product state of O-H* + Ru(EtCp)(NC4H4) → O-Ru(EtCp)* + pyrrole on a-Ta2O5 at 4.7 OH nm⁻², H2 adsorbed, simulation cell cross-section 1.27 nm²; rev-vdW-DF2//r2SCAN+rVV10 (remark: not checked against measurements; one patch of a glass that a learned potential made; the slab has a lower form); molecular adsorption energy (negative if bound): -0.31 eV
bare W(110), reaction [C4H9S]* + Mo(NMe2)4 → NMe2* + [C4H9S]Mo(NMe2)3 (Mo(NMe2)4 = tetrakis(dimethylamido)molybdenum) at a full inhibitor layer of butanethiol (bound by BuSH → C4H9S* + ½ H2; 6.1 per nm²), 1.48 nm² cell; optB88-vdW//r2SCAN+rVV10 (remark: not checked against measurements; a structure isn't fully relaxed; an inhibitor lifts off the surface, over an unknown barrier; from a constrained structure, not a true saddle; its electronic state is in doubt); transition-state energy (relative to the separated reactants): 7.45 eV; activation barrier (from the adsorbed state): 8.07 eV
amorphous Al2O3 with 7.2 OH per nm², reaction O-[C5H10F3Si]* + MoO2Cl2 → O-MoOCl2(O[C5H10F3Si])* at a full inhibitor layer of (dimethylamino)dimethyl(3,3,3-trifluoropropyl)silane (bound by SiMe2(C2H4CF3)(NMe2) + H* → SiC5H10F3* + C2H7N; 1.8 per nm²), 1.11 nm² cell; rev-vdW-DF2//r2SCAN+rVV10 (remark: not checked against measurements; one patch of a glass that a learned potential made; the slab has a lower form); transition-state energy (relative to the separated reactants): 0.76 eV; activation barrier (from the adsorbed state): 1.13 eV; reaction energy (from the separated reactants to the adsorbed products): -0.42 eV
Ru(0001) (clean surface), reaction Si(OH)(OtBu)3 → C12H27O4Si* + H* (by O-H scission; Si(OH)(OtBu)3 = tris(tert-butoxy)(hydroxy)silane) at a full inhibitor layer of aniline (bound by aniline → C6H6N* + ½ H2; 1.9 per nm²), less one molecule per cell,, surface cell area 1.57 nm², p = 10 Pa; transition-state theory on r2SCAN+rVV10 (remark: not checked against measurements; an unconfirmed saddle; other bonds change too; with estimated vibrations); log10 of the reverse rate constant in s⁻¹ (250 °C): 11.2
wz-CoO(0001) with 5.7 bridging OH nm⁻², as a model of the native oxide on cobalt, MoO2Cl2 adsorbed on a full inhibitor layer of butylphosphonic acid (bound by BuPO3H2 → PC4H10O3* + H*; 2.8 per nm²), less one molecule per cell,, surface cell area 1.40 nm², p = 10 Pa; transition-state theory on r2SCAN+rVV10 (remark: not checked against measurements; with estimated vibrations); log10 of the equilibrium fractional coverage by the intact molecule, ignoring reactions (400 °C): 0.0
a-HfO2 slab with 6.7 surface OH per nm², reaction [C6H6N]* + HfCpCl3 → Cl* + [C6H6N]Hf(C5H5)Cl2 (HfCpCl3 = trichloro(cyclopentadienyl)hafnium) at a full inhibitor layer of aniline (bound by aniline + OH* → C6H6N* + H2O; 4.2 per nm²), surface cell area 1.19 nm², p = 10 Pa; transition-state theory on rev-vdW-DF2//r2SCAN+rVV10 (remark: not checked against measurements; one patch of a glass that a learned potential made; with estimated vibrations); log10 of the net rate per site in s⁻¹, ignoring competing reactions (150 °C): -14.4; log10 of the net rate per site in s⁻¹, ignoring competing reactions (250 °C): -12.2; log10 of the net rate per site in s⁻¹, ignoring competing reactions (350 °C): -10.6
Si0.5Ge0.5(100)-(2×1):Cl (1 Cl per dimer atom), reaction GeCl4 → GeCl3* + Cl* (opening one of the surface's Si-Ge bonds), surface cell area 1.22 nm², p = 10 Pa; transition-state theory on optB88-vdW//r2SCAN+rVV10 (remark: r2SCAN+rVV10 missed its lab check on sticking probabilities; a lower path may exist; one random arrangement of the alloy); Arrhenius activation energy of the reaction from the adsorbed state (250 °C): 2.50 eV; log10 of the rate constant of the reaction from the adsorbed state in s⁻¹ (250 °C): -11.7; log10 of the reverse rate constant in s⁻¹ (250 °C): -2.1; log10 of the forward rate per site in s⁻¹, ignoring the reverse reaction (250 °C): -20.4
Mo(110) (clean surface), reaction CH3S* → CH3* + S* at a full inhibitor layer of methanethiol (bound by MeSH → CH3S* + ½ H2; 7.8 per nm²), simulation cell cross-section 1.54 nm²; transition-state theory on rev-vdW-DF2//r2SCAN+rVV10 (remark: r2SCAN+rVV10 missed its lab check on layers' densities and losses; the product can fall back, so it assumes a further step that takes 1 s; the products may lie far above their lowest places; with estimated vibrations); log10 of the net rate per site in s⁻¹, ignoring competing reactions (150 °C): 2.9; log10 of the net rate per site in s⁻¹, ignoring competing reactions (250 °C): 2.2; log10 of the net rate per site in s⁻¹, ignoring competing reactions (350 °C): 1.8
Cu(111) (clean surface), (cyclopentadienyl)tris(dimethylamido)hafnium adsorbed on a full inhibitor layer of isopropanol (bound by iPrOH → C3H7O* + ½ H2; 3.4 per nm²), less one molecule per cell,, surface cell area 1.48 nm², p = 10 Pa; transition-state theory on r2SCAN+rVV10 (remark: not checked against measurements; with estimated vibrations); log10 of the equilibrium fractional coverage by the intact molecule, ignoring reactions (250 °C): -5.5
bare (100) face of TiN, reaction SiH3(NSi2H6) → SiH3* + NSi2H6* at a full inhibitor layer of aniline (bound by aniline → C6H6N* + ½ H2; 4.5 per nm²), less one molecule per cell,, simulation cell cross-section 1.78 nm²; r2SCAN+rVV10 (remark: not checked against measurements; the top may be a constrained point on the way into the layer); transition-state energy (relative to the separated reactants): -0.52 eV; shift of the transition-state energy by the inhibitor (inhibited less uninhibited surface, each at its best site): 1.34 eV
H-terminated 4H-SiC(0001) (one H per surface Si atom), reaction Si-H* + Hf(OtBu)4 → Si-OtBu* + HfH(OtBu)3 (Hf(OtBu)4 = tetrakis(tert-butoxo)hafnium), surface cell area 1.56 nm², p = 10 Pa; transition-state theory on rev-vdW-DF2//r2SCAN+rVV10 (remark: this method missed its lab check on sticking probabilities; a lower path may exist; on the hexagonally stacked one of this polytype's two terraces; with estimated vibrations); log10 of the net rate per site in s⁻¹, ignoring competing reactions (150 °C): -35.1; log10 of the net rate per site in s⁻¹, ignoring competing reactions (250 °C): -29.6; log10 of the net rate per site in s⁻¹, ignoring competing reactions (350 °C): -25.8; log10 of the net rate per site in s⁻¹, ignoring competing reactions (450 °C): -23.1
Co(0001) (clean surface), reaction RuCpEt(CO)2 → C9H9O2Ru* + H* (by C-H scission; RuCpEt(CO)2 = dicarbonyl(cyclopentadienyl)(ethyl)ruthenium), surface cell area 0.84 nm², p = 10 Pa; transition-state theory on r2SCAN+rVV10 (remark: this method missed its lab check on sticking probabilities; assumes that the H is carried off; with estimated vibrations); log10 of the net rate per site in s⁻¹, ignoring competing reactions (150 °C): 4.2; log10 of the net rate per site in s⁻¹, ignoring competing reactions (250 °C): 4.2; log10 of the net rate per site in s⁻¹, ignoring competing reactions (350 °C): 4.1; log10 of the net rate per site in s⁻¹, ignoring competing reactions (450 °C): 4.1
a-Si3N4 slab terminated by NH2 (4.3 nm⁻²) and NH (4.3 nm⁻²), reaction [C8H17O3P]H* + Ru(EtCp)2 → [C8H17O3P]Ru(EtCp)* + EtCpH (Ru(EtCp)2 = bis(ethylcyclopentadienyl)ruthenium) at a full inhibitor layer of octylphosphonic acid (bound by OctPO3H2 + NH2* → PC8H18O3* + NH3; 4.3 per nm²), surface cell area 1.16 nm², p = 10 Pa; transition-state theory on ωB97M-V//r2SCAN+rVV10 (remark: not checked against measurements; from a constrained structure, not a true saddle; its edge-sharing tetrahedra may be unusually reactive; one patch of a glass that a learned potential made; the slab has a lower form; with estimated vibrations); Arrhenius activation energy of the reaction from the adsorbed state (250 °C): 7.49 eV; log10 of the rate constant of the reaction from the adsorbed state in s⁻¹ (250 °C): -59.2; log10 of the reaction probability per collision (250 °C): -71.5
amorphous MoO3 with 4.1 OH per nm² (a model of molybdenum's native oxide), carrying the product of O-H* + Ru(C6H6)(chd) → O-Ru(C6H6)(chd·H)*, H2 adsorbed, simulation cell cross-section 1.46 nm²; rev-vdW-DF2//r2SCAN+rVV10 (remark: not checked against measurements; one patch of a glass that a learned potential made; the precursor's own reaction is doubtful); molecular adsorption energy (negative if bound): -0.13 eV
amorphous WO3 with 4.1 OH per nm² (a model of tungsten's native oxide), carrying the product of Mo(PhEt)2 → Mo(PhEt)* + PhEt, reaction Mo(PhEt)* + H2 → Mo(H2)* + PhEt, simulation cell cross-section 1.46 nm²; r2SCAN+rVV10 (remark: not checked against measurements; one patch of a glass that a learned potential made; the precursor's own reaction is doubtful); reaction energy (from the separated reactants to the separated products): 1.40 eV; reaction energy (from the separated reactants to the separated products, with the surface annealed): 1.15 eV
amorphous SiO2 with 4.1 OH per nm², reaction O-[C3H9Si]* + TiI4 → O-TiI3* + [C3H9Si]I at a full inhibitor layer of (dimethylamino)trimethylsilane (bound by SiMe3(NMe2) + H* → SiC3H9* + C2H7N; 2.8 per nm²), less one molecule per cell,, 1.45 nm² cell, gas at 10 Pa; transition-state theory on optB88-vdW//r2SCAN+rVV10 (remark: not checked against measurements; one patch of a glass that a learned potential made; the slab has a lower form; with estimated vibrations); log10 of the net rate per site in s⁻¹, ignoring competing reactions (250 °C): -14.7; log10 of the net rate per site in s⁻¹, ignoring competing reactions (400 °C): -11.6; log10 of the net rate per site in s⁻¹, ignoring competing reactions (550 °C): -9.6
bare β-Mo2N(001), reaction Hf(NMe2)4 → C8H23HfN4* + H* (by C-H scission, on the surface's metal atoms; Hf(NMe2)4 = tetrakis(dimethylamido)hafnium), simulation cell cross-section 1.44 nm²; r2SCAN+rVV10 (remark: not checked against measurements; its electronic state is in doubt; r2SCAN+rVV10's magnetism here may be an artefact; the slab has a lower form); reaction energy (from the separated reactants to the adsorbed products): -4.35 eV
hydroxylated wurtzite ZnO(0001) (5.6 bridging OH/nm²), reaction [C6H6N]* + HfCl4 → Cl* + [C6H6N]HfCl3 at a full inhibitor layer of aniline (bound by aniline + OH* → C6H6N* + H2O; 4.9 per nm²), less one molecule per cell,, simulation cell cross-section 1.44 nm²; r2SCAN+rVV10 (remark: not checked against measurements; in the adsorbed product the ligand only bridges to the surface; the polar slab has an unscreened field); reaction energy (from the separated reactants to the adsorbed products): -0.23 eV
clean TiSi2(001) with the C54 structure, reaction C4H7O* + H2O → butanal + OH* at a full inhibitor layer of butanal (bound by butanal → C4H7O* + H*; 3.8 per nm²), surface cell area 1.57 nm², p = 10 Pa; transition-state theory on optB88-vdW//r2SCAN+rVV10 (remark: r2SCAN+rVV10 missed its lab check on layers' densities and losses; the saddle covers only part of the step; the slab has a lower form); Arrhenius activation energy of the reaction from the adsorbed state (250 °C): 0.03 eV; log10 of the rate constant of the reaction from the adsorbed state in s⁻¹ (250 °C): 10.7; log10 of the reverse rate constant in s⁻¹ (250 °C): 5.2; log10 of the reaction probability per collision (250 °C): -0.5
bare TaN(100), cubic phase, distorted, full inhibitor layer of pyridine (bound by pyridine → C5H4N* + ½ H2), inhibitor coverage 5.2 nm⁻² (molecules), 1.54 nm² cell; rev-vdW-DF2//r2SCAN+rVV10 (remark: r2SCAN+rVV10 missed its lab check on layers' densities and losses; its electronic state is in doubt; r2SCAN+rVV10's magnetism here may be an artefact); mean reaction energy per molecule: -1.64 eV
chlorine-terminated silicon (100) (2×1, one chlorine per dimer atom) compared to amorphous SiO2 with 4.1 OH groups per square nanometer, initial uptake of tricarbonyl(trimethylenemethane)ruthenium with no inhibitor, 10 Pa precursor partial pressure; transition-state theory on r2SCAN+rVV10 (no better than guessing on published processes) (remark: this method missed its lab check on sticking probabilities; first steps on ideal surfaces, not a film's selectivity; one patch of a glass that a learned potential made; the limits are for a further step that takes 1 s or no time; the reference surface relaxed to a lower form; the slab has a lower form; this approach missed its lab check on selectivity); lower limit of log10 of the uptake rate on Cl-terminated Si over that on SiO2 (250 °C): -11.0; lower limit of log10 of the uptake rate on Cl-terminated Si over that on SiO2 (350 °C): -8.8; upper limit of log10 of the uptake rate on Cl-terminated Si over that on SiO2 (250 °C): -9.5; upper limit of log10 of the uptake rate on Cl-terminated Si over that on SiO2 (350 °C): -5.5
Pt(111) (clean surface), (1,3-cyclohexadiene)(p-cymene)ruthenium adsorbed, simulation cell cross-section 1.07 nm²; r2SCAN+rVV10 (remark: crowded by its periodic images; its electronic state is in doubt; the adsorbed molecule has a nearly broken bond); shortest distance from the molecule's Ru to the surface's Pt: 2.58 Å; shortest distance from the molecule's C to the surface's Pt: 2.12 Å; elongation of the molecule's most stretched Ru-C bond on adsorption: 89 %; net Bader charge of the adsorbed molecule: 0.54 e
model Ru native oxide: disordered RuO2 overlayer on Ru(0001), 3.8 OH per nm², reaction MoCl5 → MoCl4* + Cl* at a full inhibitor layer of acetylacetone (enol) (bound by Hacac + OH* → C5H7O2* + H2O; 2.5 per nm²), surface cell area 1.57 nm², p = 10 Pa; transition-state theory on rev-vdW-DF2//r2SCAN+rVV10 (remark: not checked against measurements; its electronic state is in doubt; one patch of a glass that a learned potential made; with estimated vibrations); Arrhenius activation energy of the reaction from the adsorbed state (400 °C): 0.74 eV; log10 of the rate constant of the reaction from the adsorbed state in s⁻¹ (400 °C): 7.7; log10 of the reverse rate constant in s⁻¹ (400 °C): 5.0; log10 of the forward rate per site in s⁻¹, ignoring the reverse reaction (400 °C): 3.8
hydroxylated monoclinic ZrO2(-111), with 4.5 bridging OH per nm², carrying the product of Ru(chd)(CO)3 → Ru(chd)(CO)2* + CO, reaction Ru(chd)(CO)2* + H2 → RuH(CO)2(chd·H)*, simulation cell cross-section 1.33 nm²; HSE06-D3(BJ)//r2SCAN+rVV10 (remark: not checked against measurements; other bonds change too; the adsorbed and transition states count from slightly different forms of the surface; the reference surface relaxed to a lower form; the saddle may be that of another motion); activation barrier (from the adsorbed state): 0.88 eV